{"compound": "trigonal In7AlAs3Sb5", "space_group": "P3m1, No. 156", "system": "neutral Vac_Sb defect (site 5 of 5), supercell size: 48 atoms, reference: pure elements", "method": "PET-OMat-S (machine-learned potential)", "formation energy [eV]": 1.80}
{"compound": "anti-ReO3 Cu3N", "system": "Sn_Cu defect, on 1 of 24 sublattice sites", "method": "PET-OMat-S (machine-learned potential)", "energy of substitution [eV]": 0.88}